Crystal	Space group	Theory	Remark	Bulk modulus B0 [GPa]
ruthenium thallium fluoride (RuTlF6)	R-3m	SevenNet-0 (machine-learned potential)	-	18
intermetallic Ti2Co2Al	P4/mbm	EAM (force field)	doubtful: it relaxed to a cell whose proportions differ from the given one's by over 8%	102
Sc3AsS	P21/m	PET-MAD-S 1.6 (machine-learned potential)	-	78
TaCu2Al	P4mm	SevenNet-l3i5 (machine-learned potential)	-	148
intermetallic SrPd4Bi2	I4/mcm	HSE06	-	89
RbLuPo2	R-3m	r²SCAN	-	27
CsLiCdTe2	I-4m2	PET-OMat-S (machine-learned potential)	-	17
GaAlInAs2Sb	P1	r²SCAN	-	61